DFT results

* Ta₃W₂C₄ (R-3m, no. 166), treated as non-magnetic: DFT-r2SCAN B_0 338 GPa
* Ni₃Si₃Se₂S (Pmn2₁, no. 31): DFT-PBE B_0 116 GPa